ScAgGe in #157, Ga substitutional on Ge (next to 6 Ag and 3 Sc), 1 in 18
functional: r2SCAN
density of states within about 0.4 eV of the Fermi level: 0.224 states/eV per atom

Zr2Rh in I4/mcm, Fe substituting for Rh, 1 in 8
functional: r2SCAN
density of states within about 0.4 eV of the Fermi level: 1.125 states/eV per atom